Calculated properties

Within HSE06 (partly with r2SCAN force constants) + T-matrix and Boltzmann transport, H on P's site in zinc-blende InP in F-43m (charge +2, H relaxed off the site, no free-carrier scattering) (remark: the same calculation in r2SCAN missed its lab check on dopants that give free carriers; the defect's scattering is probably a little low) is found to have a threshold defect concentration (lowering the lattice thermal conductivity at 300 K by 10%) of 4.5e+17 cm⁻³ and a threshold defect concentration (lowering the lattice thermal conductivity at 300 K by 50%) of 1e+19 cm⁻³.
Tungsten at the aluminum position (W_{Al}) in aluminum arsenide (AlAs) (defect charge +1, spin moment 2 μ_B, phonon-electron scattering not included) was studied in r2SCAN + T-matrix and Boltzmann transport (remark: this method missed its lab check on dopants that give free carriers; the defect's scattering is probably a little low; leaves out scattering by the defect's spin or reorientation), where its threshold defect concentration (lowering the lattice thermal conductivity at 300 K by 10%) equals 1.9e+18 cm⁻³ and its threshold defect concentration (lowering the lattice thermal conductivity at 300 K by 50%) equals 3e+19 cm⁻³.
Sc on Si's site in 4H-SiC in P63mc (4H polytype, quasi-cubic (k) Si site, charge -1, no free-carrier scattering, averaged over directions) was studied in HSE06 (partly with r2SCAN force constants) + T-matrix and Boltzmann transport (remark: the same calculation in r2SCAN missed its lab check on dopants that give free carriers; the defect's scattering is probably a little low; from a small supercell, whose images affect the defect strongly), where its threshold defect concentration (lowering the lattice thermal conductivity at 300 K by 10%) equals 3.5e+18 cm⁻³ and its threshold defect concentration (lowering the lattice thermal conductivity at 300 K by 50%) equals 8.3e+19 cm⁻³.
Within PBEsol (partly with r2SCAN force constants) + T-matrix and Boltzmann transport, platinum at the indium position (Pt_{In}) in indium gallium zinc oxide (ZnInGaO4) in R3m (ordered approximant, +1 charged defect, excl. free-carrier scattering, directional avg.) (remark: the same calculation in r2SCAN missed its lab check on dopants that give free carriers; the defect's scattering is probably a little low; the real, disordered material conducts heat much less well) is found to have a threshold defect concentration (lowering the lattice thermal conductivity at 300 K by 10%) of 1.2e+20 cm⁻³.
Within HSE06 (partly with r2SCAN force constants) + T-matrix and Boltzmann transport, manganese at the aluminum position (Mn_{Al}) in alpha-aluminum oxide in R-3c (isotropic average, -1 charge state, 5 unpaired spins, electron-phonon scattering not included) (remark: the same calculation in r2SCAN missed its lab check on dopants that give free carriers; the defect's scattering is probably a little low; leaves out scattering by the defect's spin or reorientation) is found to have a threshold defect concentration (lowering the lattice thermal conductivity at 300 K by 10%) of 4.6e+19 cm⁻³ and a threshold defect concentration (lowering the lattice thermal conductivity at 300 K by 50%) of 9.8e+20 cm⁻³.
Within HSE06 (partly with r2SCAN force constants) + T-matrix and Boltzmann transport, a hydrogen interstitial (H_{i}) in gallium arsenide (GaAs) (-1 charge state, excluding phonon scattering by free carriers) (remark: the same calculation in r2SCAN missed its lab check on dopants that give free carriers; the defect's scattering is probably a little low; from a small supercell, whose images affect the defect strongly) is found to have a threshold defect concentration (lowering the lattice thermal conductivity at 300 K by 10%) of 7.9e+18 cm⁻³ and a threshold defect concentration (lowering the lattice thermal conductivity at 300 K by 50%) of 1.4e+20 cm⁻³.
Zn on Mg's site in MgO in Fm-3m (neutral) was studied in r2SCAN + T-matrix and Boltzmann transport (remark: this method missed its lab check), where its threshold defect concentration (lowering the lattice thermal conductivity at 300 K by 10%) equals 5.4e+19 cm⁻³.
A substitutional tellurium atom (Te_{C}) in cubic diamond (carbon) (net charge -1 e, 1 unpaired e⁻, Te relaxed away from the ideal site, free-carrier scattering not included) was studied in r2SCAN + T-matrix and Boltzmann transport (remark: this method missed its lab check on dopants that give free carriers; leaves out scattering by the defect's spin or reorientation), where its threshold defect concentration (lowering the lattice thermal conductivity at 300 K by 10%) equals 6.8e+17 cm⁻³ and its threshold defect concentration (lowering the lattice thermal conductivity at 300 K by 50%) equals 9.4e+18 cm⁻³.
Within HSE06 (partly with r2SCAN force constants) + T-matrix and Boltzmann transport, platinum at the gallium position (Pt_{Ga}) in β-gallium(III) oxide (octahedral Ga site, +1 charge state, free-carrier scattering neglected, directionally averaged) (remark: the same calculation in r2SCAN missed its lab check on dopants that give free carriers; the defect's scattering is probably a little low) is found to have a threshold defect concentration (lowering the lattice thermal conductivity at 300 K by 10%) of 1.1e+20 cm⁻³.
Al on Si's site in β-Si3N4 in P63/m (charge -1, no free-carrier scattering, averaged over directions) was studied in HSE06 (partly with r2SCAN force constants) + T-matrix and Boltzmann transport (remark: the same calculation in r2SCAN missed its lab check on dopants that give free carriers; the defect's scattering is probably a little low; this method makes the pure crystal's conductivity far too high; a defect's relative effect may be much too large), where its threshold defect concentration (lowering the lattice thermal conductivity at 300 K by 10%) equals 3.7e+19 cm⁻³ and its threshold defect concentration (lowering the lattice thermal conductivity at 300 K by 50%) equals 6.5e+20 cm⁻³.
Within PBEsol (partly with r2SCAN force constants) + T-matrix and Boltzmann transport, chromium at the gallium position (Cr_{Ga}) in gallium nitride (GaN) (isotropic average, +1 charge state, 2 unpaired spins, electron-phonon scattering not included) (remark: the same calculation in r2SCAN missed its lab check on dopants that give free carriers; the defect's scattering is probably a little low; leaves out scattering by the defect's spin or reorientation; the change in the bonds probably reaches beyond the atoms calculated; from a small supercell, whose images affect the defect strongly) is found to have a threshold defect concentration (lowering the lattice thermal conductivity at 300 K by 10%) of 3.4e+19 cm⁻³ and a threshold defect concentration (lowering the lattice thermal conductivity at 300 K by 50%) of 6.5e+20 cm⁻³.
Bromine at the nitrogen position (Br_{N}) in aluminum nitride (AlN) (charge state +2, free-carrier scattering neglected, directionally averaged) was studied in HSE06 (partly with r2SCAN force constants) + T-matrix and Boltzmann transport (remark: the same calculation in r2SCAN missed its lab check on dopants that give free carriers; the defect's scattering is probably a little low), where its threshold defect concentration (lowering the lattice thermal conductivity at 300 K by 10%) equals 2.7e+18 cm⁻³ and its threshold defect concentration (lowering the lattice thermal conductivity at 300 K by 50%) equals 4.6e+19 cm⁻³.
A substitutional hydrogen atom (H_{Si}) in silicon (Si) (charge state +1, H relaxed off-center, resembling an interstitial–vacancy pair, free-carrier scattering neglected) was studied in r2SCAN + T-matrix and Boltzmann transport (remark: this method missed its lab check on dopants that give free carriers; rough, as an atom is too loosely held to be harmonic), where its threshold defect concentration (lowering the lattice thermal conductivity at 300 K by 10%) equals 1.1e+18 cm⁻³ and its threshold defect concentration (lowering the lattice thermal conductivity at 300 K by 50%) equals 2.6e+19 cm⁻³.
Within PBEsol (partly with r2SCAN force constants) + T-matrix and Boltzmann transport, carbon at the zinc position (C_{Zn}) in zinc oxide (ZnO) (defect charge +2, with off-site relaxation of C, no phonon scattering by electrons or holes, mean over crystal directions) (remark: the same calculation in r2SCAN missed its lab check on dopants that give free carriers; the defect's scattering is probably a little low; rough, as an atom is too loosely held to be harmonic) is found to have a threshold defect concentration (lowering the lattice thermal conductivity at 300 K by 10%) of 1.8e+18 cm⁻³ and a threshold defect concentration (lowering the lattice thermal conductivity at 300 K by 50%) of 3.5e+19 cm⁻³.
Within HSE06 (partly with r2SCAN force constants) + T-matrix and Boltzmann transport, a vacant Al lattice site in aluminum antimonide (AlSb) (-3 charge state, excluding phonon scattering by free carriers) (remark: the same calculation in r2SCAN missed its lab check on dopants that give free carriers; the defect's scattering is probably a little low; the change in the bonds probably reaches beyond the atoms calculated; from a small supercell, whose images affect the defect strongly; a lower structure may have been missed; this charge state may not be the stable one) is found to have a threshold defect concentration (lowering the lattice thermal conductivity at 300 K by 10%) of 1.5e+18 cm⁻³ and a threshold defect concentration (lowering the lattice thermal conductivity at 300 K by 50%) of 2.4e+19 cm⁻³.
Within PBEsol (partly with r2SCAN force constants) + T-matrix and Boltzmann transport, V on Hf's site in monoclinic HfO2 in P21/c (charge +1, no free-carrier scattering, averaged over directions) (remark: the same calculation in r2SCAN missed its lab check on dopants that give free carriers; the defect's scattering is probably a little low; the host's anharmonic force constants fit less well than usual) is found to have a threshold defect concentration (lowering the lattice thermal conductivity at 300 K by 10%) of 6.4e+19 cm⁻³ and a threshold defect concentration (lowering the lattice thermal conductivity at 300 K by 50%) of 9.9e+20 cm⁻³.